GaAs (space group F-43m), 3-layer microtwin on (111), both interfaces combined, period 59 Å; HSE06 on r²SCAN geometries (remark: not checked against measurements); calculated energy gap Eg of the pristine crystal (no fault) 1.354 eV